First-principles data

Within WC, a Ga-on-Cd substitution (site 1 of 3) in Cd3SbBr3 [Pm] (1-in-12 replacement) (remark: doubtful: it includes the strain energy of another functional's geometry) is found to have a substitutional energy of 0.6 eV. Within rev-vdW-DF2, a neutral missing Ir atom (site 2 of 3) in Sr2Ir4ZnSn3 [P-4m2] (30 atoms/cell) is found to have an electronic DOS in a window of about ±0.4 eV centered on the Fermi energy of 0.477 states/eV per atom. Within HSE06, MoCuAl4(101) surface [P4/mmm] (13.5 Å thin film) is found to have a calculated E_g of 0.0 eV. Within TM, Ga5N2P2As [Imm2] is found to have a calculated maximum gap around the Fermi energy of 0.617 eV and a calculated highest occupied to lowest unoccupied eigenvalue gap of 0.617 eV. The (0001) surface of Bi3Se3O [P63/m] (6.0 Å film) was studied in PBEsol, where its electronic DOS in a window of about ±0.2 eV centered on the Fermi energy equals 0.693 states/eV per atom. PdTe(11-20) surface [R3m] (11.0 Å thin film) was studied in vdW-DF-cx, where its electronic DOS in a window of about ±0.2 eV centered on the Fermi energy equals 0.461 states/eV per atom. Within r2SCAN, MgGaAlSe3Te [P1] is found to have a formation energy per atom of -0.9 eV per atom. Within r2SCAN+D3(BJ), a neutral Pd-on-Sn antisite in PdSn2 [Fm-3m] (24-atom cell, Sn-rich) is found to have a defect formation enthalpy ΔH_f of 1.3 eV. Within LDA, a Pb-on-Y substitution in ThSi2-type YSi2 [I41/amd] (1-in-10 replacement) (remark: doubtful: it includes the strain energy of another functional's geometry) is found to have a substitutional energy of 3.7 eV. Within HSE06, Sc6IrO12 [R-3] is found to have a calculated maximum gap around the Fermi energy of 2.708 eV, a calculated highest occupied to lowest unoccupied eigenvalue gap of 2.016 eV and a maximum spin magnetic moment on a single atom of 1.716 Bohr magnetons. Within MS1, CsLuTe2 [P63/mmc] is found to have a calculated minimum direct band gap of 2.450 eV. Within BEEF-vdW, a neutral missing Ir atom in Ca2Ir3Si [R-3m] (24 atoms/cell) is found to have an electronic DOS in a window of about ±0.4 eV centered on the Fermi energy of 0.573 states/eV per atom. Mg3AuZn8 [R3m] was studied in HSE06, where its formation energy per atom equals -0.1 eV per atom. A Ga-on-Si substitution (site 1 of 4) in Sn4Si4C3Ge5 [P1] (1-in-8 replacement) was studied in r2SCAN+SOC (remark: doubtful: it includes the strain energy of another functional's geometry), where its substitutional energy equals -0.4 eV. Within r2SCAN, a neutral Sc vacancy (6-fold site) in Sc3Fe4Ge2Si2 [Immm] (33-atom cell) (remark: not the ground state) is found to have an average outward movement of the atoms coordinating the defect site of -0.065 Å and a max. displacement of host atoms of 0.080 Å. A H-on-O substitution in rock-salt SrO [Fm-3m] (1-in-16 replacement) was studied in r2SCAN, where its cell parameter a equals 5.175 Å, its ⟨d_NN⟩ (dopant site, 6-fold coordination) equals 2.684 Å and its change in average atomic volume equals 0.301 %.